NbHf4C4 (space group I4/m), Mo_{Nb}, substituted fraction x = 1/4 by LDA (remark: doubtful: it includes the strain energy of another functional's geometry) -> substitution energy 0.66 eV
Ti2TaMo3 (space group P3m1), (11-20) surface, 4.5 Å film by HSEsol -> theoretical band gap 0.00 eV
Zn2CdMgO4 (space group I-42m) by vdW-DF-cx+U -> theoretical widest gap near the Fermi level 1.343 eV, theoretical gap between filled and empty levels 1.343 eV
Mg3S2Se (space group Immm), (010) facet, film 7.9 angstroms in thickness by HSE -> electron affinity 2.64 eV